Simulation summary

Crystal; Symmetry; Case; Functional; Remark; ΔEf [eV atom⁻¹]
MoRuGe; P-6m2, #187; -; PBEsol; -; -0.19
FeNb2S6; C2/m, #12; two-dimensional (2D) nanosheet, 1 layer; r2SCAN; doubtful: it includes the strain energy of another functional's geometry; -0.93
La2SSe2; Cmcm, #63; -; BEEF-vdW; doubtful: it includes the strain energy of another functional's geometry; -2.12
CsRbHOCl; Cm, #8; -; N12; doubtful: it includes the strain energy of another functional's geometry; -1.50
HfZrBiSb; P-3m1, #164; -; HSE06; doubtful: it includes the strain energy of another functional's geometry; -0.52
ZrRhGa; P-62m, #189; -; r2SCAN; -; -0.90
TiFeSi; Pnma; -; MACE-MPA-0 (machine-learned potential); -; -0.73
Sr5Pt2Sn; I4/mcm, #140; -; SOGGA11; doubtful: it includes the strain energy of another functional's geometry; -0.64
Rb4KH5; R-3m; -; PBEsol; -; -0.19
MoCo5; P-62m; -; r2SCAN; doubtful; 0.15
Ba2HgSb2; Cmc2_1, #36; -; PBEsol; -; -0.87
CaPtAl; P-62m, #189; -; r2SCAN; -; -0.99
ordered Ba4RhAs0.5P0.5; P-1, #2; -; r2SCAN; doubtful: it includes the strain energy of another functional's geometry; -0.62
HfCuGeSi; P4/nmm, #129; -; r2SCAN; -; -0.45
perovskite YFO; -; -; r2SCAN; doubtful; -2.76
ScAgAl; P-62c, #190; -; PET-OMAD-S (machine-learned potential); doubtful; -0.40
ZrTi3S4Se4; Cm; -; optB86b-vdW; doubtful: it includes the strain energy of another functional's geometry; -1.35
Ti4NbVSi4; P4/m, #83; -; optB88-vdW; -; -0.66
Sr2Si2S5O; I4/mmm, #139; -; PBEsol; -; -1.26
Au8Sb; I4/mmm, #139; -; OFR2; doubtful: it includes the strain energy of another functional's geometry; 0.05
MoVC2; P-3m1, #164; -; PBEsol; -; -0.12
HfTiVSe6; Cm; -; rVV10; -; -0.97
KNa2CrO4; I-42m, #121; -; PBEsol; -; -1.88
Tl2ZnF4; I4/mmm, #139; -; PBEsol; -; -1.96
NbPdGa; I4mm, #107; -; optB86b-vdW; doubtful: it includes the strain energy of another functional's geometry; -0.45
WCo4Al; P-3m1, #164; -; r2SCAN+rVV10; -; -0.04
RhNi4Cu4; I4/mmm, #139; -; HSE06; doubtful: it includes the strain energy of another functional's geometry; 0.07
AuAg5; P-62m, #189; -; GAM; doubtful: it includes the strain energy of another functional's geometry; 0.03
Sc3RhAu2; P4/mmm; -; PET-OMat-S (machine-learned potential); -; -0.87
TlCdF2Cl; P4mm; -; r2SCAN+rVV10; -; -1.94
Ge3Te4; C2/m, #12; -; PBEsol; -; -0.04
Hf3Zr3FeSe2; P31m, #157; -; HSE06; doubtful: it includes the strain energy of another functional's geometry; -0.54